{"formula": "the aqueous cleavage of the Si-O bond of Si(OSiH3)(OH)F-OSiH3 (a cluster model of SiO2) by HF with H3O⁺", "case": "3 further explicit waters, etchant at 1 mol/L, its parts already together, associative path", "xc": "r2SCAN-D4/SMD//B3LYP-D4", "remark": "this method missed its lab check; the change with temperature is unreliable", "log₁₀(k_TST/s⁻¹) per bond (80 °C, [preassociated etchant] = 1 M)": 3.4}
{"formula": "aqueous-phase rupture of the Ta–O linkage in TaO(OH)2-OTaO(OH)2, a cluster mimicking Ta2O5, by a pair of HF molecules", "case": "3 more waters included explicitly, 1 mol dm⁻³ etchant with its components already associated, metal first takes up the new ligand", "xc": "PBE0-D3(BJ)/SMD//B3LYP-D4", "remark": "this method missed its lab check; the change with temperature is unreliable; the metal has fewer neighbors than in many solids, so may react far more easily than its film; the metal may hold too few waters; ωB97M-V's barriers on metals are below measured ones; forms with a further bridge, which can be much lower, were left out", "log₁₀(k_TST/s⁻¹) per bond (80 °C, [preassociated etchant] = 1 M)": 2.6}
{"formula": "As-doped oxide etching by H3PO4(aq) (cluster Si(OH)3-OAs(OH)2, Si-O bond broken)", "case": "1 M etchant, 3 more waters treated explicitly, associative channel", "xc": "r2SCAN-D4/SMD//B3LYP-D4", "remark": "this method missed its lab check; the change with temperature is unreliable", "log10(k_Eyring/s⁻¹) per bond at 80 °C with 1 mol/L etchant": 2.5, "log10(k_Eyring/s⁻¹) per bond at 160 °C with 1 mol/L etchant": 2.3}
{"formula": "Si-Si bond oxidation in an aqueous medium with HO2⁻ as the oxidant (silicon represented by a SiH(SiH3)2-SiH3 cluster)", "case": "microsolvated by 3 additional H2O, c(etchant) = 1 mol/L, oxidation in multiple steps", "xc": "DLPNO-CCSD(T)/CBS//B3LYP-D4 plus ωB97M-V/SMD solvation", "remark": "this method missed its lab check; the change with temperature is unreliable", "log10(k_Eyring/s⁻¹) per bond at 80 °C with 1 mol/L etchant": 6.1}
{"formula": "acid hydrolysis of the Sn–O bond in the SnO2 cluster model Sn(OH)3-OSn(OH)3 by aqueous H3O⁺", "case": "hydrolytic pathway, 1 M etchant, 3 added explicit waters", "xc": "LC-ωPBE-D3(BJ)/SMD//B3LYP-D4", "remark": "this method missed its lab check; the change with temperature is unreliable; the metal has fewer neighbors than in many solids, so may react far more easily than its film; the metal may hold too few waters; ωB97M-V's barriers on metals are below measured ones; forms with a further bridge, which can be much lower, were left out", "log10(k_Eyring/s⁻¹) per bond at 80 °C with 1 mol/L etchant": 5.6, "log10(k_Eyring/s⁻¹) per bond at 160 °C with 1 mol/L etchant": 6.9}
{"formula": "Si-Si bond cleavage in SiH2(OH)-SiH2OH (a cluster model of silicon) by HF in aqueous solution", "case": "1 M etchant, 3 more waters treated explicitly, associative channel", "xc": "r2SCAN-D4/SMD//B3LYP-D4", "remark": "this method missed its lab check; the change with temperature is unreliable", "log10(k_Eyring/s⁻¹) per bond at 80 °C with 1 mol/L etchant": 0.6}
{"formula": "aqueous Ga(OH)2(H2O)-NHGa(OH)2(H2O) + HF + H3O⁺ reaction (Ga–N cleavage, GaN cluster model)", "case": "3 more waters included explicitly, 1 mol dm⁻³ etchant with its components already associated, metal first takes up the new ligand", "xc": "r2SCAN-D4/SMD//B3LYP-D4", "remark": "this method missed its lab check; the change with temperature is unreliable; the metal has fewer neighbors than in many solids, so may react far more easily than its film; the metal may hold too few waters; ωB97M-V's barriers on metals are below measured ones; forms with a further bridge, which can be much lower, were left out", "log₁₀(k_TST/s⁻¹) per bond (80 °C, [preassociated etchant] = 1 M)": 1.4}
{"formula": "aqueous ScF2(H2O)-OSc(OH)2(H2O) + F⁻ reaction (Sc–O cleavage, Sc2O3 cluster model)", "case": "3 additional explicit water molecules, 1 M etchant, pathway in which the metal first binds the incoming group", "xc": "r2SCAN-D4/SMD//B3LYP-D4", "remark": "this method missed its lab check; the change with temperature is unreliable; the metal has fewer neighbors than in many solids, so may react far more easily than its film; the metal may hold too few waters; ωB97M-V's barriers on metals are below measured ones; forms with a further bridge, which can be much lower, were left out", "log10(k_Eyring/s⁻¹) per bond at 80 °C with 1 mol/L etchant": 5.7}
{"formula": "aqueous oxidation of the Si-Si bond of SiH2-SiH2 in the ring SiH2(SiH2)3 (a cluster model of amorphous silicon) by H2O2", "case": "etchant conc. 1 M, single-step oxidation, 3 added explicit H₂O", "xc": "PBE0-D3(BJ)/SMD//B3LYP-D4", "remark": "this method missed its lab check; the change with temperature is unreliable", "log10(k_Eyring/s⁻¹) per bond at 80 °C with 1 mol/L etchant": -3.3}
{"formula": "Si–Cl bond cleavage in SiCl3-Cl by HF in aqueous solution", "case": "1 M etchant, 3 more waters treated explicitly, associative channel", "xc": "LC-ωPBE-D3(BJ)/SMD//B3LYP-D4", "remark": "this method missed its lab check; the change with temperature is unreliable", "log10(k_Eyring/s⁻¹) per bond at 80 °C with 1 mol/L etchant": 2.3}
{"formula": "the aqueous cleavage of the Si-C bond of Si(NH2)3-CH2SiH3 (a cluster model of SiCN) by water", "case": "3 further explicit waters, in pure water, associative path", "xc": "LC-ωPBE-D3(BJ)/SMD//B3LYP-D4", "remark": "this method missed its lab check; the change with temperature is unreliable; probably overstates the barrier, as another protonated group would leave first", "log10 of the per-bond transition state theory rate in s⁻¹ at 80 °C in pure H2O": -8.8, "log10 of the per-bond transition state theory rate in s⁻¹ at 160 °C in pure H2O": -5.0}
{"formula": "aqueous InF2(H2O)-OIn(OH)2(H2O) + F⁻ reaction (In–O cleavage, In2O3 cluster model)", "case": "3 additional explicit water molecules, 1 M etchant, pathway in which the metal first binds the incoming group", "xc": "PBE0-D3(BJ)/SMD//B3LYP-D4", "remark": "this method missed its lab check; the change with temperature is unreliable; the metal has fewer neighbors than in many solids, so may react far more easily than its film; the metal may hold too few waters; ωB97M-V's barriers on metals are below measured ones; forms with a further bridge, which can be much lower, were left out", "log10(k_Eyring/s⁻¹) per bond at 80 °C with 1 mol/L etchant": 5.5}
{"formula": "the aqueous cleavage of the Hf-N bond of Hf(OH)3-NH2 (a cluster model of the oxidised surface of a nitride of Hf) by F⁻", "case": "3 further explicit waters, etchant at 1 mol/L, a path on which the metal first binds the new group", "xc": "DLPNO-CCSD(T)/CBS//B3LYP-D4 plus ωB97M-V/SMD solvation", "remark": "this method missed its lab check; the change with temperature is unreliable; the metal has fewer neighbors than in many solids, so may react far more easily than its film; the metal may hold too few waters; ωB97M-V's barriers on metals are below measured ones", "log10(k_Eyring/s⁻¹) per bond at 80 °C with 1 mol/L etchant": 5.5}
{"formula": "aqueous cleavage of the Si-Si bond of SiH(OH)-SiH2 in the ring SiH(OH)(SiH2)3 (a cluster model of amorphous silicon) by water", "case": "in neat water with 3 additional explicit waters, direct route without adduct formation", "xc": "ωB97M-V/C-PCM//B3LYP-D4", "remark": "this method missed its lab check; the change with temperature is unreliable", "log10 of the per-bond transition state theory rate in s⁻¹ at 80 °C in pure H2O": 1.6, "log10 of the per-bond transition state theory rate in s⁻¹ at 160 °C in pure H2O": 2.2}
{"formula": "rupture of the Si–N linkage of Si(NHSiH3)(NH2)2–NHSiH3 (a molecular model of silicon nitride) by HF and H3O⁺ acting together in water", "case": "3 additional explicit water molecules, 1 M preassociated etchant, associative pathway", "xc": "PBE0-D3(BJ)/SMD//B3LYP-D4", "remark": "this method missed its lab check; the change with temperature is unreliable; probably overstates the barrier, as another protonated group would leave first; ωB97M-V's Si-N barriers are far below those from measured etch rates", "log₁₀(k_TST/s⁻¹) per bond (80 °C, [preassociated etchant] = 1 M)": 5.3}
{"formula": "Al–Sb oxidation by Br2(aq) in AlSb modeled as the Al(OH)2(H2O)-SbH2 cluster", "case": "etchant conc. 1 M, single-step oxidation, 3 added explicit H₂O", "xc": "LC-ωPBE-D3(BJ)/SMD//B3LYP-D4", "remark": "this method missed its lab check; the change with temperature is unreliable; the metal has fewer neighbors than in many solids, so may react far more easily than its film; the metal may hold too few waters; ωB97M-V's barriers on metals are below measured ones", "log10(k_Eyring/s⁻¹) per bond at 80 °C with 1 mol/L etchant": 5.6}